Q: What does r²SCAN give for an O atom (bonded to 4 Zn; 3.63 Å from the defect) at an O vacancy holding one H (charge +1; as H on metal; the missing O was bonded to 1 In and 2 Ga; nearest metals In at 2.0 Å, Ga at 2.7 Å, Ga at 2.9 Å, Zn at 3.2 Å and Zn at 3.3 Å) in low-density a-InGaZnO4 (ρ = 4.75 g/cm³) (remark: such values missed their lab check; a learned potential made the glass; includes a lasting rearrangement of the glass)?
A: The quadrupole coupling C_Q of ¹⁷O is 2.45 MHz and the field-gradient asymmetry η is 0.28.